Computed values

An O atom (bonded to 1 Ga and 2 Zn; 3.01 Å from the defect) at interstitial H (charge +1; as a hydroxyl; nearest metals Zn at 2.6 Å, Zn at 2.7 Å, Zn at 2.8 Å, Zn at 3.0 Å and Zn at 3.0 Å) in Ga-Zn-O in the amorphous phase (Ga:Zn at. ratio 1:5) was studied in HSE06 on r2SCAN geometries (remark: such values missed their lab check; a learned potential made the glass; includes a lasting rearrangement of the glass), where its ¹⁷O quadrupole coupling constant (C_Q) equals 5.24 MHz.